PBEsol at r2SCAN's lattice run on Si, complex of a hydrogen interstitial and substitutional antimony, trigonal C_3v center, charge q = 0 finished: bond length H-Si (at the defect, 64-site cell, one k-point) = 1.598 Å